r²SCAN+rVV10 gives orthorhombic K3TiS4 (potassium titanium sulfide) (space group Pmm2, orthorhombic) a volume of 27.1 Å³ per atom.

DFT-r2SCAN predicts that tetragonal KRh2Ge2 (potassium rhodium germanide) (space group I4/mmm, tetragonal) has a volume of 20.4 Å³ per atom.

r²SCAN+rVV10 gives orthorhombic MnOCl2 (space group Immm, orthorhombic) a volume of 17.0 Å³ per atom.

DFT-r2SCAN gives orthorhombic CsZnAlF6 (cesium zinc aluminum fluoride) (space group Imma, orthorhombic) a volume of 14.4 Å³ per atom.